[PBE] Al2CS [R3m, no. 160]: static ε_r = 11.3
[GFN1-xTB (tight binding)] MoSeS [Pm] (remark: doubtful: it relaxed to a cell whose proportions differ from the given one's by over 8%): atomic volume = 18.9 Å^3/atom